Simulation summary

orthorhombic Co3 Pt1 Si8 (No. 47) by PBEsol → electronic DOS in a window of about ±0.4 eV centered on the Fermi energy 0.289 states/eV per atom
monoclinic Ag2 Al1 Ga1 O4 (No. 12), at 10 GPa by PBEsol → calculated energy gap 0.4 eV
monoclinic Ge3 O8 Si1 (No. 12), uniaxially strained by +2% along [001] by HSE06@PBE → calculated energy gap 4.2 eV
monoclinic In1 S1 (No. 12), lattice fixed to that of InSe by rSCAN → calculated energy gap 1.3 eV; vs experiment: unstrained In1 S1 (β, orthorhombic, Pnnm): band gap = 2.07 eV (indirect)